Computed values

At the r²SCAN+rVV10 level, an O atom (in C9H17HfN2O3; bonded to O and C; accepting an H bond from O) of the adsorbed product of the step O-Hf(C5H5)(NMe2)2* + O3 → O-Hf(NMe2)2(C5H5O3)* (earlier: HfCp(NMe2)3 binds at O-H and loses NMe2 as HNMe2) on α-cristobalite SiO2(101) surface with 4.9 single silanol groups per nm² (coverage 0.61 per nm²) (remark: the product may have lower forms) shows a length of the O–O bond of 1.44 angstrom, a length of the O–C bond of 1.45 angstrom, a H-to-acceptor distance in the hydrogen bond received from oxygen of 1.91 angstrom and a Δz above the uppermost heavy atom of the adsorbate-free surface of 1.9 angstrom. According to r²SCAN, the O-Zr pair (O_i–Zr_Hf) in monoclinic hafnium(IV) oxide in No. 14 (charge 0, at a 3-fold site of O, C1 symmetry) has a length of the defect's O-O bond of 1.481 angstrom and a net μ_spin of 0 μ_B. At the HSE06 at r²SCAN's lattice level, the O-Mg pair (O_i–Mg_Zn) in indium gallium zinc oxide (InGaZnO4) in No. 10 (Ga and Zn ordered in rows, charge +2, C1 symmetry) shows a shortest O–O bond length at the defect of 1.418 angstrom and a mean Mg–O distance (defect Mg to 3 O neighbours) of 1.939 angstrom. According to HSE06 at r²SCAN's lattice, interstitial O in β-Ga2O3 in C2/m (charge +1, at a 3-fold site of O, C1 symmetry) has a length of the defect's O-O bond of 1.299 angstrom.